Computed values

With DFT (PBE), we obtain for the (010) facet of TaWSi4 (Cmmm, no. 65) (11.9 Å film) a density of electronic states g(E) within roughly 0.2 eV on either side of the Fermi level of 0.428 states/eV per atom.
With r2SCAN meta-GGA, we obtain for the (111) facet of L12 Zr3Al (7.6 Å film) a density of electronic states g(E) within roughly 0.2 eV on either side of the Fermi level of 1.696 states/eV per atom.